Sn5Ge3 (P-43m)
functional: PET-MAD-S 1.6 (machine-learned potential)
ΔE_mix vs. Fd-3m Ge and Fd-3m Sn: 35.15 meV atom⁻¹

SnGe (I-4m2)
functional: GFN1-xTB (tight binding)
ΔE_mix vs. Fd-3m Ge and Fd-3m Sn: -189.3 meV atom⁻¹